Simulation summary

Compound	Symmetry	Method	Result
orthorhombic cadmium tin nitride	-	r2SCAN+rVV10 with the gap of HSE06, with independent particles	film's extinction coefficient k at 193 nm 1.07; film's refractive index n at 193 nm 2.17
Fe2GeS4	P-42m	r2SCAN with the gap of HSE06, with independent particles	film's extinction coefficient k at 193 nm 1.01; film's refractive index n at 193 nm 2.17
SnGe2N4	R-3m, No. 166	r2SCAN with the gap of HSE06, with independent particles	film's extinction coefficient k at 193 nm 0.49; film's refractive index n at 193 nm 2.84
SrMgZnN2	C2/m, No. 12	r2SCAN with the gap of HSE06, with independent particles	film's extinction coefficient k at 193 nm 1.51; film's refractive index n at 193 nm 1.85
NbNiB	Pnma, No. 62	r2SCAN, with independent particles	film's extinction coefficient k at 193 nm 2.51; film's refractive index n at 193 nm 1.80; thickness for an optical density of 3 at 193 nm 42 nm
CuTaO3	R-3c, No. 167	r2SCAN+U with the gap of HSE06, with independent particles	film's extinction coefficient k at 193 nm 0.97; film's refractive index n at 193 nm 2.57
Ni2MnS3	P63/mmc	r2SCAN with the gap of HSE06, with independent particles	film's extinction coefficient k at 193 nm 1.33; film's refractive index n at 193 nm 2.20
LiBa2ReH6	Fm-3m, No. 225	r2SCAN with the gap of HSE06, with independent particles	film's extinction coefficient k at 193 nm 1.27; film's refractive index n at 193 nm 2.77